First-principles data

formula & symmetry & system & functional & remark & result \\
\hline
Ta$_3$NbCo$_8$ & P$\bar{4}$m2 & - & r2SCAN meta-GGA & - & density of electronic states g(E) within roughly 0.4 eV on either side of the Fermi level 1.002 states/eV per atom; spin polarisation in the vicinity of the Fermi level 3.62 %; maximum site-projected spin moment 1.528 μ_B \\
MnCrAl$_2$B$_2$ & C2/m & - & r2SCAN meta-GGA & - & density of electronic states g(E) within roughly 0.4 eV on either side of the Fermi level 0.503 states/eV per atom \\
FeCo$_2$Ga & Fm$\bar{3}$m & Fe-site Ge, 1 in 8 & r2SCAN meta-GGA & - & density of electronic states g(E) within roughly 0.4 eV on either side of the Fermi level 0.467 states/eV per atom; spin polarisation in the vicinity of the Fermi level -16.11 %; net spin magnetization integrated over the cell 37.35 μ_B; maximum site-projected spin moment 2.981 μ_B \\
Sn$_4$Te$_5$ & P$\bar{3}$m1 & Te-site S (site 1 of 3), 20% S & r2SCAN meta-GGA & - & density of electronic states g(E) within roughly 0.4 eV on either side of the Fermi level 0.417 states/eV per atom \\
Sr2Au6Ge3 & P31m & In substituting for Au (3-fold site), 1 in 18 & HSE06 hybrid DFT & - & density of electronic states g(E) within roughly 0.4 eV on either side of the Fermi level 0.331 states/eV per atom \\
tetragonal AgMn3N & P-4m2 & neutral N vacancy, 30-atom supercell & HSE06 hybrid DFT & - & density of electronic states g(E) within roughly 0.4 eV on either side of the Fermi level 0.266 states/eV per atom; net spin magnetization integrated over the cell 0.001 μ_B; maximum site-projected spin moment 3.993 μ_B \\
rock salt indium(III) arsenide & Fm$\bar{3}$m & In-site Ti, 1 in 16 & DFT-LDA & doubtful & density of electronic states g(E) within roughly 0.4 eV on either side of the Fermi level 0.488 states/eV per atom \\
MgIrZn2 & I-4m2 & Au substituting for Mg, 1 in 9 & vdW-DF2 & - & density of electronic states g(E) within roughly 0.4 eV on either side of the Fermi level 0.418 states/eV per atom \\